DFT results

| compound | symmetry | method | remark | energy of mixing from Cu and Au in the P63/mmc structure [meV/atom] |
|---|---|---|---|---|
| orthorhombic Au5 Cu3 | Amm2 | DFT-r2SCAN | doubtful | -24.53 |
| CuAu3 | P63/mmc | EAM (force field) | - | -67.96 |